Computed values

1. ε-vanadyl phosphate (No. 9): r2SCAN magnetization M 0.00 μB/atom
2. cubic LiCa4Al6Ge6 (No. 229): r2SCAN magnetization M 0.00 μB/atom
3. orthorhombic In3Ga4Sb3Te6 (No. 22): HSE06 magnetization M 0.00 μB/atom
4. orthorhombic Fe2Pd6Cu (No. 69): r2SCAN magnetization M 0.96 μB/atom
5. cubic Ac3Ag3As4 (No. 220): r2SCAN magnetization M 0.00 μB/atom
6. Ba2Re6S11 (R-3c): r2SCAN magnetization M 0.00 μB/atom
7. orthorhombic ThMo2O6 (No. 62): r²SCAN+U magnetization M 0.00 μB/atom
8. cubic gallium nitride (GaN) (No. 223): r2SCAN magnetization M 0.00 μB/atom